Computed values

monoclinic Cd2TeSe [No. 8] / bond-order (force field) / E_mix (ref. CdSe and CdTe, both P63mc) 11.22 meV atom⁻¹